Q: What does r²SCAN-D4//ωB97X-D3(BJ) give for electron-impact ion-pair formation from gas-phase As(NCO)3 yielding As(NCO)2⁺ and NCO⁻ (remark: not checked against measurements)?
A: The thermochemical onset at 0 K is 7.89 eV.

Q: What does r²SCAN-D4//ωB97X-D3(BJ) give for the gas-phase ion-pair formation e⁻ + Nb(NtBu)F2 → Nb(NtBu)F⁺ + F⁻ + e⁻ (remark: not checked against measurements)?
A: The thermochemical onset at 0 K is 9.94 eV.

Task: estimate the CCSD(T)//ωB97X-D3(BJ) result for electron-impact ion-pair formation from gas-phase InH2(AsH3) producing InH2⁻ and AsH3⁺ (remark: not checked against measurements).
Answer: thermochemical onset at 0 K 8.53 eV

Task: estimate the PBE0-D3(BJ)//ωB97X-D3(BJ) result for the HfO⁺ + H + 2e⁻ channel in electron ionization of gaseous Hf(O)H (remark: not checked against measurements).
Answer: thermochemical onset at 0 K 10.06 eV

Task: estimate the B2GP-PLYP-D3(BJ)//ωB97X-D3(BJ) result for the gas-phase dissociative electron attachment e⁻ + MoH6 → MoH5 + H⁻ (remark: not checked against measurements).
Answer: thermochemical onset at 0 K 2.04 eV

Q: What does ωB97M-V//ωB97X-D3(BJ) give for the gas-phase dissociative electron attachment e⁻ + ZnMe(dmp) → Zn(dmp)⁻ (rearranged) + CH3 (dmp: 3-dimethylaminopropyl) (remark: not checked against measurements)?
A: The thermochemical onset at 0 K is 2.68 eV.

Task: estimate the r²SCAN-D4//ωB97X-D3(BJ) result for e + ReF → Re+ + F- + e (ion-pair production, gas phase) (remark: not checked against measurements; includes a large, rough spin-orbit shift; a ground state's spin is unsure).
Answer: thermochemical onset at 0 K 8.80 eV

Q: What does ωB97M-V//ωB97X-D3(BJ) give for electron-impact ion-pair formation from gas-phase CHF3 giving CF3⁺ and H⁻ (remark: not checked against measurements)?
A: The thermochemical onset at 0 K is 12.68 eV.

Task: estimate the CCSD(T)//ωB97X-D3(BJ) result for the gas-phase electron-impact dissociative ionization SnF2Br + e⁻ → Br⁺ + SnF2 + 2e⁻ (remark: not checked against measurements).
Answer: thermochemical onset at 0 K 12.67 eV

Q: What does PBE0-D3(BJ)//ωB97X-D3(BJ) give for the gas-phase dissociative electron attachment e⁻ + ZrCp2Me → ZrCp2⁻ + CH3 (remark: not checked against measurements)?
A: The thermochemical onset at 0 K is 2.35 eV.

Task: estimate the PBE0-D3(BJ)//ωB97X-D3(BJ) result for the gas-phase dissociative electron attachment e⁻ + TiCpMe3 → TiMe3 + Cp⁻ (remark: not checked against measurements).
Answer: thermochemical onset at 0 K 1.92 eV

Task: estimate the ωB97M-V//ωB97X-D3(BJ) result for the gas-phase reaction e + InCl2(NC4H8) → InCl2 + NC4H8⁺ + 2e with rearrangement of the cation (ligand: pyrrolidino) (remark: not checked against measurements).
Answer: thermochemical onset at 0 K 7.51 eV

Task: estimate the r²SCAN-D4//ωB97X-D3(BJ) result for the gas-phase dissociative ionization e⁻ + BH2(OMe) → BH(OMe)⁺ + H + 2 e⁻ (remark: not checked against measurements).
Answer: thermochemical onset at 0 K 10.76 eV

Task: estimate the PBE0-D3(BJ)//ωB97X-D3(BJ) result for the gas-phase ion-pair formation e⁻ + NbF4(NHMe) → NbF3(NHMe)⁺ + F⁻ + e⁻ (remark: not checked against measurements).
Answer: thermochemical onset at 0 K 9.13 eV

Task: estimate the ωB97M-V//ωB97X-D3(BJ) result for the gas-phase electron-impact dissociative ionization CH2FI + e⁻ → I⁺ + CH2F + 2e⁻.
Answer: thermochemical onset at 0 K 12.52 eV

Q: What does r²SCAN-D4//ωB97X-D3(BJ) give for the gas-phase ion-pair formation e⁻ + Si(OH)(OtBu)2 → Si(OtBu)2⁺ + OH⁻ + e⁻ (remark: not checked against measurements)?
A: The thermochemical onset at 0 K is 9.57 eV.

Q: What does ωB97M-V//ωB97X-D3(BJ) give for the gas-phase dissociative ionization e⁻ + AlF3(NHMe2) → AlF3⁺ + HNMe2 + 2 e⁻ (remark: not checked against measurements; unsure, as CCSD(T) disagrees)?
A: The thermochemical onset at 0 K is 16.08 eV.

Task: estimate the r²SCAN-D4//ωB97X-D3(BJ) result for the gas-phase dissociative electron attachment e⁻ + GaH(OEt) → GaH⁻ + OEt (remark: not checked against measurements; a structure keeps a stray imaginary mode).
Answer: thermochemical onset at 0 K 2.08 eV

Q: What does CCSD(T)//ωB97X-D3(BJ) give for the gas-phase dissociative electron attachment e⁻ + YCl3(NH3) → YCl2(NH3) + Cl⁻ (remark: not checked against measurements)?
A: The thermochemical onset at 0 K is 2.17 eV.

Q: What does PBE0-D3(BJ)//ωB97X-D3(BJ) give for the gas-phase reaction e + SiF3(OAc) → SiF3 + OAc⁺ + 2e with rearrangement of the cation (remark: not checked against measurements)?
A: The thermochemical onset at 0 K is 12.94 eV.

Task: estimate the PBE0-D3(BJ)//ωB97X-D3(BJ) result for electron-impact ion-pair formation from gas-phase SnCl3Br giving SnCl2Br⁺ and Cl⁻ (remark: not checked against measurements).
Answer: thermochemical onset at 0 K 8.47 eV

Task: estimate the PBE0-D3(BJ)//ωB97X-D3(BJ) result for the electron-attachment-induced fragmentation of vapor-phase AuCl(CO) into Au(CO)⁻ and neutral Cl (remark: not checked against measurements).
Answer: thermochemical onset at 0 K 3.09 eV

Q: What does CCSD(T)//ωB97X-D3(BJ) give for the gas-phase dissociative ionization e⁻ + CH3CF=CH2 → CH3CCH2⁺ + F + 2 e⁻ (parent molecule: 2-fluoropropene)?
A: The thermochemical onset at 0 K is 12.87 eV.

Task: estimate the ωB97M-V//ωB97X-D3(BJ) result for the gas-phase ion-pair formation e⁻ + W(iPr)Cl5 → W(iPr)Cl4⁺ + Cl⁻ + e⁻ (remark: not checked against measurements; a ground state's spin is unsure).
Answer: thermochemical onset at 0 K 6.33 eV